DFT results

At the r²SCAN level, LaAuH [P4/nmm] shows a λ_dip (reflectance) of 550 nm and a reflectance at the local minimum of the reflection spectrum of 30 %.

At the r²SCAN level, magnesium hafnium niobium nitride (Mg2HfNbN4) [P2/m] shows a λ_dip (reflectance) of 690 nm and a reflectance at the local minimum of the reflection spectrum of 8 %.

At the r²SCAN+rVV10 level, Au2ZnSiTe4 [I-42m] shows a λ_dip (reflectance) of 630 nm and a reflectance at the local minimum of the reflection spectrum of 33 %.

At the r²SCAN level, the Pt-Zn-Ga compound Pt2ZnGa [P4/mmm] shows a λ_dip (reflectance) of 500 nm and a reflectance at the local minimum of the reflection spectrum of 44 %.